Calculated properties

Task: estimate the r2SCAN+rVV10 result for MnLi2Br6 (space group R-3).
Answer: volume 24.4 Å^3/atom